First-principles data

Compound	Symmetry	System	Method	Remark	Density of states within about 0.2 eV of the Fermi level [states/eV per atom]
SnPtS2Se2	C2/m	-	PBE	doubtful	0.059
B2 ScCd	Pm-3m	(110) surface, 14.8 Å film	WC	-	1.266
Nb2AsP	Imm2	(010) surface, 8.5 Å film	PBE	-	0.697
Cs2GeCS	P-6m2	-	PBEsol	doubtful	0.590